Calculated properties

clean Co(0001), ordered monolayer of the amine C12H27N (R-NH2 → RNH2*, R = dodecyl), grafting density 5.44 molecules/nm², 2 per simulation cell
functional: rev-vdW-DF2
remark: not checked against measurements; uncertain by about 0.2 μB
coating-induced spin moment change of the ferromagnetic slab: -0.2 μB per molecule